Calculated properties

At the r²SCAN+rVV10 level, a C atom (in C11H19O2; bonded to 4 C; one of 2 alike) of reacted 2,2,6,6-tetramethyl-3,5-heptanedione (enol) (split into C11H19O2 (on Zr) and H (on O)) on hydroxylated monoclinic ZrO2(-111), with 4.5 bridging OH per nm² (coverage 0.56 per nm²) (remark: other products may be lower) shows a C-C bond length (min) of 1.53 Å, a largest bonded C–C distance of 1.54 Å and a height z (z = 0 at the top heavy atom of the adsorbate-free surface) of 2.9 Å.

At the r²SCAN+rVV10 level, a C atom (in C8H13Pt; bonded to 3 C) of reacted Pt(MeCp)Me3 (split into C8H13Pt (on Ge and Si) and CH3 (on Si)) on clean p(2×2)-reconstructed Si₀.₅Ge₀.₅(100) surface with asymmetric dimers (coverage 0.82 × 10¹⁴ cm⁻²) (remark: one random arrangement of the alloy; other products may be lower) shows a C-C bond length (min) of 1.41 Å, a largest bonded C–C distance of 1.49 Å and a height z (z = 0 at the top heavy atom of the adsorbate-free surface) of 2.7 Å.

According to r²SCAN+rVV10, a C atom (bonded to 3 C and O) of intact adsorbed tBuOH on clean (110) surface of molybdenum (coverage 0.89 × 10¹⁴ cm⁻²) has a C-C bond length (min) of 1.51 Å, a largest bonded C–C distance of 1.52 Å, a r(C-O) of 1.51 Å and a height z (z = 0 at the top heavy atom of the adsorbate-free surface) of 3.3 Å.